Formula, Symmetry, Method, Refractive index perpendicular to the c axis at 589 nm, Real part of the refractive index for E ∥ c at 589 nm
CeFeBr6, No. 162, r²SCAN+U+rVV10 shifted to the HSE06 gap, 2.24, 3.02
Na4HgP2, No. 166, r²SCAN+rVV10 shifted to the HSE06 gap, 2.38, 3.66